Calculated properties

an intermediate formed when MoO2F2 undergoes gas-phase ligand exchange with AlCl3 to yield MoO2ClF and AlCl2F (singlet spin state, old bonds retained alongside the new) was studied in ωB97X-D3(BJ), where its separation of the aluminum and fluorine atoms between which the reaction forms a bond equals 1.76 angstrom and its Al-F Mayer bond order (bond formed by the reaction) equals 0.67.
Within ωB97M-V//ωB97X-D3(BJ), the reaction HfF4(g) + SiH3N(CH3)2(g) → Hf(N(CH3)2)F3(g) + SiH3F(g) (ligand exchange) (remark: not checked against measurements) is found to have a 298 K reaction enthalpy of 25.4 kJ mol⁻¹, a molar Gibbs energy change on reaction at 100 °C and a pressure of 1 bar of 23.5 kJ mol⁻¹, a molar Gibbs energy change on reaction at 200 °C and a pressure of 1 bar of 23.7 kJ mol⁻¹, a molar Gibbs energy change on reaction at 300 °C and a pressure of 1 bar of 24.0 kJ mol⁻¹ and a molar Gibbs energy change on reaction at 400 °C and a pressure of 1 bar of 24.4 kJ mol⁻¹.
splitting of BHOC(CH3)(CHC(CH3)(O))* on Ni(111) into co-product adsorbates acetylacetonate (acac*) and BH* (acac: acetylacetonate) was studied in r²SCAN+rVV10//rev-vdW-DF2 (remark: the same calculation in rev-vdW-DF2 missed its lab check), where its barrier height from the adsorbed reactant to the transition state equals 1.17 eV.
the Zn_Ir defect 2.3 Å beneath the Al/Ir-terminated (110) surface of IrAl was studied in BEEF-vdW on rescaled rev-vdW-DF2 geometries (remark: the same calculation in rev-vdW-DF2 missed its lab check on pure metals), where its ΔE_sub (Zn from Zn(s), Ir to Ir(s)) equals 1.50 eV and its seg. energy (ref. like site at depth 4.4 Å, negative favors this site) equals -0.57 eV.
Within RPBE on r²SCAN geometries, Cu on C's site in TaC (space group Fm-3m) (rich limits set by the pure elements or spontaneous vacancies, ignoring other compounds) (remark: not checked against measurements) is found to have a Cu impurity formation energy in the Ta-rich limit, referenced to bulk Cu of 2.84 eV and a Cu impurity formation energy in the C-rich limit, referenced to bulk Cu of 3.25 eV.
CaPtIn (space group Pnma) (r2SCAN structure, axes b < a < c) was studied in r²SCAN + spin-orbit coupling, where its (ρ₀λ)_a, constant mean free path equals 22.1 ×10⁻¹⁶ Ω m², its product of bulk resistivity and electron mean free path for current along b, with constant mean free path equals 12.0 ×10⁻¹⁶ Ω m², its ρ₀λ product along c (constant mean free path approximation) equals 29.9 ×10⁻¹⁶ Ω m² and its ρλ (constant λ, from direction-averaged σ) equals 18.5 ×10⁻¹⁶ Ω m².
Within PBEsol on r²SCAN+rVV10 geometries, a Pca2_1 ZrO2 (001) slab in vacuum (6 cation layers) (polar axis c, with 1 × (O²⁻ added on the positive face and O²⁻ taken off on the negative face) per 27 Å² cell, faces named by its polarization as cut) (remark: not checked against measurements; the film left that phase as it relaxed, and what it became depends on the search; rough, as the bare film leaves this phase) is found to have an E(film with charges on its faces) − E(bare film), per charge pair of -0.112 eV.
Within HISS, F_O in amorphous Ga-Zn oxide (Ga:Zn = 1:1) (on a host O site, original nearest neighbours Ga (1.84 Å), Ga (1.86 Å) and Zn (1.94 Å)) (remark: a learned potential made the glass; not checked against measurements; one site in one model) is found to have an O-vacancy filling reaction energy vs. ½F2 (q_empty = 0, q_filled = +1, EF at CBM, favorable below zero) of -3.45 eV and an O-vacancy filling reaction energy vs. ½F2 (q_empty = +2, q_filled = +1, EF at CBM, favorable below zero) of -5.23 eV.